Calculated properties

Calculations on a 2D sheet of tantalum palladium selenide Ta$_{2}$PdSe$_{6}$ (uniaxial strain ε$_{yy}$ = +0.8%, y in-plane and ⊥ shortest lattice vector) with MACE-MPA-0 (machine-learned potential) yield an energy relative to the unstrained cell of 0.556 meV/atom and a uniaxial stress, positive in tension of 0.616 N/m.

With Tersoff (force field), we obtain for Ge$_{2}$Si [P3m1, #156] (uniaxial strain ε = -1% along [11$\bar{2}$0]) an energy relative to the unstrained cell of 0.977 meV/atom and a uniaxial stress, positive in tension of -1.436 GPa.

Calculations on NaCl-type NaH (under biaxial strain of +1% in the (001) plane) with SCAN yield an energy relative to the unstrained cell of 0.331 meV/atom and a mean in-plane stress, positive in tension of 0.537 GPa.

Calculations on Ni$_{2}$Cs$_{2}$Cl$_{3}$I$_{3}$ [Cm, #8] (uniaxial strain ε = +0.5% along [001]) with CHGNet 0.3.0+D3(BJ) (machine-learned potential) (remark: doubtful) yield an energy relative to the unstrained cell of 0.059 meV/atom and a uniaxial stress, positive in tension of 0.121 GPa.

Calculations on vacancy-ordered double perovskite PtK$_{2}$Br$_{6}$ [Fm$\bar{3}$m, #225] (under biaxial strain of -1.5% in the (001) plane) with DFT (LDA) yield an energy relative to the unstrained cell of 1.386 meV/atom and a mean in-plane stress, positive in tension of -0.527 GPa.

With PET-OMAD-S (machine-learned potential), we obtain for anti-NiAs-type NbN (under biaxial strain of -1% in the (11$\bar{2}$0) plane) an energy relative to the unstrained cell of 3.618 meV/atom and a mean in-plane stress, positive in tension of -5.563 GPa.

With MEAM (force field), we obtain for intermetallic MnFe$_{2}$ [P$\bar{3}$m1, #164] (-3% equibiaxial strain in (0001), other strain components zero) an energy relative to the unstrained cell of 27.05 meV/atom and a mean in-plane stress, positive in tension of -13.04 GPa.

With rev-vdW-DF2, we obtain for the lead tin sulfide PbSnS$_{3}$ [R3m, #160] (under biaxial strain of +1.6% in the (0001) plane) an energy relative to the unstrained cell of 2.409 meV/atom and a mean in-plane stress, positive in tension of 0.966 GPa.

Calculations on the barium zirconium lead oxide Ba$_{2}$ZrPbO$_{6}$ [P4/mmm, #123] (uniaxial strain ε = +3% along [001]) with DFT (PBEsol) yield an energy relative to the unstrained cell of 8.841 meV/atom and a uniaxial stress, positive in tension of 6.226 GPa.

Calculations on the tantalum niobium oxide TaNbO$_{4}$ [P2$_{1}$/c, #14] (under biaxial strain of +2.4% in the (100) plane) with DFT (r2SCAN) (remark: doubtful) yield an energy relative to the unstrained cell of 17.29 meV/atom.

With EAM (force field), we obtain for intermetallic Co$_{2}$Cu$_{3}$Al$_{2}$ [R3m, #160] (under biaxial strain of -1% in the (0001) plane) an energy relative to the unstrained cell of 1.355 meV/atom and a mean in-plane stress, positive in tension of -1.700 GPa.

Calculations on the rubidium gold selenide RbAuSe [Cmcm, #63] (applied [001]–[010] shear of +1.5%) with PET-OMAD-S (machine-learned potential) yield an energy relative to the unstrained cell of 0.269 meV/atom and a shear stress of 0.174 GPa.

Calculations on SnGe$_{4}$Si [C2, #5] (applied [100]–[010] shear of +3.6%) with PET-OMAD-S (machine-learned potential) yield an energy relative to the unstrained cell of 4.072 meV/atom and a shear stress of 1.684 GPa.

Calculations on ZnHg$_{2}$S$_{2}$Se [P3m1, #156] (uniaxial strain ε = -3% along [1$\bar{1}$00]) with Stillinger-Weber (force field) yield an energy relative to the unstrained cell of 4.664 meV/atom and a uniaxial stress, positive in tension of -1.961 GPa.

With rigid-ion Morse (force field), we obtain for the magnesium zinc oxide Mg$_{5}$ZnO$_{6}$ [Cmmm, #65] (under biaxial strain of -1% in the (001) plane) an energy relative to the unstrained cell of 2.027 meV/atom and a mean in-plane stress, positive in tension of -3.528 GPa.

Calculations on the tantalum vanadium nitride TaVN$_{2}$ [Amm2, #38] (+1.6% equibiaxial strain in (001), other strain components zero) with PET-OMat-S (machine-learned potential) yield an energy relative to the unstrained cell of 12.59 meV/atom and a mean in-plane stress, positive in tension of 12.35 GPa.

Calculations on Sc3Al2N5 [R-3m] (+1.2% biaxial strain in the (0001) plane) with DFT (PBEsol) yield an energy relative to the unstrained cell of 4.623 meV/atom and a mean in-plane stress, positive in tension of 6.279 GPa.

With PET-OMat-S (machine-learned potential), we obtain for the titanium platinum nickel germanide Ti$_{4}$Pt$_{3}$NiGe$_{4}$ [R3m, #160] (+3% equibiaxial strain in (0001), other strain components zero) an energy relative to the unstrained cell of 31.37 meV/atom and a mean in-plane stress, positive in tension of 8.992 GPa.

With optB88-vdW, we obtain for SnNiHf half-Heusler (uniaxial ε_[111] = -4.5%, ε$_{⊥}$ = 0) an energy relative to the unstrained cell of 28.08 meV/atom and a uniaxial stress, positive in tension of -10.97 GPa.

With PET-OMat-S (machine-learned potential), we obtain for the hafnium titanium oxide HfTiO$_{4}$ [P2$_{1}$2$_{1}$2, #18] (-3% equibiaxial strain in (001), other strain components zero) an energy relative to the unstrained cell of 32.00 meV/atom and a mean in-plane stress, positive in tension of -15.81 GPa.

Calculations on fcc Cu (uniaxial strain ε = +1% along [111]) with PET-OMat-S (machine-learned potential) yield an energy relative to the unstrained cell of 0.711 meV/atom and a uniaxial stress, positive in tension of 1.920 GPa.

Calculations on the lithium strontium tantalum oxide Li$_{2}$SrTa$_{2}$O$_{7}$ [I4/mmm, #139] (+2.4% equibiaxial strain in (001), other strain components zero) with SevenNet-l3i5 (machine-learned potential) yield an energy relative to the unstrained cell of 17.36 meV/atom and a mean in-plane stress, positive in tension of 8.939 GPa.

Calculations on Sn$_{3}$CaSe$_{2}$S$_{2}$ [P4/mmm, #123] (under biaxial strain of -1% in the (001) plane) with DFT (PBEsol) yield an energy relative to the unstrained cell of 2.466 meV/atom and a mean in-plane stress, positive in tension of -1.635 GPa.

Calculations on Pb$_{3}$S$_{2}$Se [P$\bar{3}$m1, #164] (under biaxial strain of +0.8% in the (0001) plane) with DFT (LDA) yield an energy relative to the unstrained cell of 0.767 meV/atom and a mean in-plane stress, positive in tension of 0.638 GPa.

Calculations on intermetallic TaW$_{2}$Mo$_{2}$ [C2/m, #12] (under biaxial strain of +0.8% in the (001) plane) with EAM (force field) yield an energy relative to the unstrained cell of 2.939 meV/atom and a mean in-plane stress, positive in tension of 3.617 GPa.

With PET-OMAD-S (machine-learned potential), we obtain for Zn$_{6}$S$_{5}$Te [Cm, #8] (uniaxial strain ε = +2% along [100]) an energy relative to the unstrained cell of 2.119 meV/atom and a uniaxial stress, positive in tension of 1.699 GPa.

With PET-MAD-S 1.6 (machine-learned potential), we obtain for B2 AlRu (+1% equibiaxial strain in (111), other strain components zero) an energy relative to the unstrained cell of 3.850 meV/atom and a mean in-plane stress, positive in tension of 4.533 GPa.

With DFT (PBEsol), we obtain for chalcopyrite AgInS2 [I-42d] (-1% biaxial strain in the (110) plane) an energy relative to the unstrained cell of 1.297 meV/atom and a mean in-plane stress, positive in tension of -0.870 GPa.

Calculations on cubic TiSrO$_{3}$ (under biaxial strain of -1.6% in the (001) plane) with PET-OMat-S (machine-learned potential) yield an energy relative to the unstrained cell of 7.178 meV/atom and a mean in-plane stress, positive in tension of -6.026 GPa.

Calculations on PtPdGeSi [Pm, #6] (under biaxial strain of -3% in the (100) plane) with PET-MAD-S 1.6 (machine-learned potential) yield an energy relative to the unstrained cell of 18.77 meV/atom and a mean in-plane stress, positive in tension of -6.517 GPa.

Calculations on the tantalum niobium carbide TaNb$_{3}$C$_{4}$ [Pmmm, #47] (uniaxial strain ε = +3% along [001]) with MACE-MPA-0 (machine-learned potential) yield an energy relative to the unstrained cell of 13.00 meV/atom and a uniaxial stress, positive in tension of 12.01 GPa.

Calculations on the strontium hafnium zirconium oxide Sr$_{2}$HfZrO$_{6}$ [I4/m, #87] (-1.5% equibiaxial strain in (001), other strain components zero) with DFT (PBE) yield an energy relative to the unstrained cell of 7.120 meV/atom and a mean in-plane stress, positive in tension of -5.309 GPa.